Calculated properties

compound	space group	method	remark	result
FeB-type ZrGe	-	DFT (r2SCAN)	-	vibrational free energy (50 K) 33 meV/atom; vibrational free energy (100 K) 30 meV/atom; vibrational free energy (200 K) 14 meV/atom; vibrational free energy (298 K) -14 meV/atom; vibrational free energy (600 K) -140 meV/atom; vibrational free energy (1000 K) -366 meV/atom
monoclinic O9 P3 Y1	P21/m	DFT (r2SCAN)	without LO-TO splitting	highest zone-center phonon frequency 1348 cm-1